## amorphous SiO2 with 4.1 OH per nm², reaction O-H* + SiMe2(NMe2)2 → O-SiMe2(NMe2)* + HNMe2 (first ligand exchange), 1.45 nm² cell
RPBE//r²SCAN+rVV10 results
remark: not checked against measurements; one patch of a glass that a learned potential made
E_ads before reaction (negative = bound): -0.18 eV
reaction energy for the lowest-energy site found, between separated reactants and separated products: -0.87 eV

## bare Si(100), with buckled dimers (p(2×2)), reaction Ti(NMe2)4 → Ti(NMe2)3* + NMe2* (dissociative adsorption), lateral cell area of 1.18 nm²
rev-vdW-DF2//r²SCAN+rVV10 results
remark: not checked against measurements
E_ads before reaction (negative = bound): -3.06 eV
energy of the product relative to the separated reactants: -3.39 eV
best-site reaction energy, separated reactants to product (best of the sites found): -3.50 eV